Task: estimate the DD-PBE0 on HSE06 geometries result for W on Ga's site in zinc-blende GaAs (F-43m) (charge 0, spin 1/2, about D2d symmetry) (remark: the ground state is unsure).
Answer: integrated spin density summed over all As sites 0.08 electrons, integrated spin density summed over all Ga sites 0.15 electrons and integrated spin density summed over all W sites 0.77 electrons